DFT results

1. TaGaAl2 (I4/mmm): r²SCAN ΔH_f -0.3 eV per atom
2. ScTiRh2 (P4/mmm): r²SCAN ΔH_f -0.9 eV per atom
3. ZrTiNb3 (Cmcm): r²SCAN ΔH_f 0.1 eV per atom
4. HgNbCl4 (P4/mcc): r²SCAN+rVV10 ΔH_f -1.3 eV per atom